Simulation summary

With DFT-PBEsol, we obtain for GaN2Y (P3m1, no. 156) a theoretical band gap of 0.9 eV. With DFT-r2SCAN, we obtain for a 2D sheet of HfSTe (two layers, turned 180°, S over Hf) a theoretical direct gap Eg,dir of 0.769 eV. With DFT-PBEsol, we obtain for IrPd (Pmmm, no. 47) (3 + 3 superlattice) a theoretical density of 17.40 g/cm^3, an average nearest-neighbor distance ⟨dNN⟩ of 2.685 Å, a unit-cell edge length a of 2.718 Å, a lattice parameter b of 3.841 Å, a cell length c of 8.191 Å and a mean bond length at the Pd site for 12-fold coordination of 2.733 Å. With DFT-PBEsol, we obtain for half-Heusler NiSbZn a mean atomic volume of 17 A^3/atom. Calculations on MgS6Si2Zn (P1, no. 1) (2 + 2 superlattice) with PET-OMAD-S+D3(BJ) (machine-learned potential) yield a ΔHf of -0.9 eV per atom. Calculations on Al2AsP (P-4m2, no. 115) with GFN1-xTB (tight binding) yield a mean atomic volume of 21 A^3/atom. Calculations on S3SeZn4 (Cm, no. 8) with DFT-PBE yield a conduction-band effective mass of 0.15 m₀. Calculations on CoFe2NRh (P4/mmm, no. 123) (1 + 1 superlattice) with DFT-r2SCAN yield a DOS near EF (about ±0.4 eV) of 0.732 states/eV per atom, a spin polarization near the Fermi level of -55.53 % and a largest local magnetic moment (spin contribution) of 2.912 μB. With PBEsol+D3, we obtain for HgSSeZn (R3m, no. 160) (1 + 1 superlattice) a bulk modulus of 64 GPa. With PBE+D3(BJ), we obtain for WMoSe2S2 (P3m1) (4 + 4 superlattice) a hole effective mass mh* harmonically averaged over directions of 0.759 m₀. Calculations on AgCoCu2 (I4/mmm, no. 139) with EAM (force field) (remark: not the ground state) yield a Voigt–Reuss–Hill shear modulus of 27.60 GPa, an E_VRH of 77.03 GPa, an elastic stiffness constant C11 of 138.4 GPa, an elastic stiffness constant C12 of 116.4 GPa, an elastic stiffness constant C13 of 115.1 GPa and an elastic stiffness constant C33 of 135.1 GPa. With PBE0@PBE, we obtain for a 2D sheet of BiSbSe2Te an IP of 6.2 eV. With SevenNet-l3i5 (machine-learned potential), we obtain for HfNZr (Cmmm, no. 65) (1 + 1 superlattice) a Voigt–Reuss–Hill shear modulus of 55.77 GPa, an E_VRH of 151.0 GPa, a highest phonon frequency at q = 0 for the cell used in the calculation of 472.9 cm⁻¹, a polycrystalline Poisson's ratio ν (Hill average) of 0.353, a speed of sound (longitudinal, polycrystalline) of 5.003 km/s and a vt (polycrystal) of 2.381 km/s. Calculations on ZrTiN2 (P4/nmm) (2 + 2 superlattice) with vdW-DF-cx yield a DOS near EF (about ±0.4 eV) of 0.393 states/eV per atom. Calculations on Ge2MoSi2W (Amm2, no. 38) (1 + 1 superlattice) with DFT (LDA) yield a mean atomic volume of 14 A^3/atom. Calculations on AlSbTi2 (Pmmm, no. 47) with PET-OMat-S (machine-learned potential) yield a bulk modulus of 104 GPa. Calculations on HfS2SeTeZr (P3m1, no. 156) (4 + 4 superlattice) with optB88-vdW yield a DOS near EF (about ±0.4 eV) of 0.171 states/eV per atom. Calculations on AlGaNP (Pm, no. 6) (1 + 1 superlattice) with PET-MAD-S 1.6 (machine-learned potential) yield a Voigt–Reuss–Hill shear modulus of 64.73 GPa, an E_VRH of 163.5 GPa, a polycrystalline Poisson's ratio ν (Hill average) of 0.263, a Vickers hardness predicted by an empirical model of 9.775 GPa, a speed of sound (longitudinal, polycrystalline) of 7.216 km/s and a vt (polycrystal) of 4.091 km/s. Calculations on EuGe2In2 (P4mm, no. 99) with DFT-PBEsol yield a magnetic moment per atom of 1.4 μ_B/atom. Calculations on Co2O2SeTeZn2 (P3m1, no. 156) (2 + 2 superlattice) with DFT-PBEsol (remark: doubtful: the average over energy may be far from the value at the Fermi level itself, and can even change the other way) yield a DOS near EF (about ±0.4 eV) of 0.688 states/eV per atom. Calculations on a sheet of ZrSeTe with DFT (LDA) yield a theoretical direct gap Eg,dir of 0.576 eV. With DFT-PBEsol, we obtain for CGeSiSn (P3m1, no. 156) a unit-cell edge length a of 3.705 Å, a cell length c of 6.173 Å, a theoretical density of 5.237 g/cm^3, an average nearest-neighbor distance ⟨dNN⟩ of 2.100 Å and a mean nearest-neighbour distance of Si of 1.906 Å. With PET-MAD-S 1.6+D3(BJ) (machine-learned potential), we obtain for AlGaIn2N6Sc2 (Pmm2, no. 25) (1 + 1 superlattice) a ΔHf of -1.0 eV per atom. With MACE-MPA-0 (machine-learned potential), we obtain for NaAgCl2 (P4/mmm) (1 + 1 superlattice) a mean atomic volume of 23 A^3/atom.